Simulation summary

At the PBEsol at r2SCAN's lattice level, B on Al's site next to interstitial N in wurtzite AlN (P63mc) (charge +1, Cs symmetry) (remark: the ground state's spin is unsure) shows a N–N bond length at the defect of 1.280 Å and an interatomic distance d_B–N from the defect B, averaged over 4 adjacent N atoms of 1.611 Å.
At the RPBE at r2SCAN's lattice level, N_{i}-Al_{Ga} in alpha-gallium nitride (charge state +2, C1 symmetry) shows a length of the defect's N-N bond from a single-k-point calculation in a supercell of 72 sites of 1.198 Å and a mean Al–N distance over 4 neighbors of the defect Al atom in a 72-site cell with one k-point of 1.869 Å.
At the r2SCAN+rVV10 level, an N atom (in a molecule with no bond to the surface; bonded to N and 2 C; accepting an H bond from O) of intact adsorbed Me2NNH2 on α-cristobalite SiO2(101) with 4.9 single silanols per nm² (coverage 0.61 per nm²) shows a d_N-N of 1.43 Å, a bonded N–C distance of 1.46 Å, a hydrogen-bond distance to the H of the donor O–H group of 1.72 Å and a height along the surface normal, measured from the adsorbate-free slab's topmost heavy atom of 1.9 Å.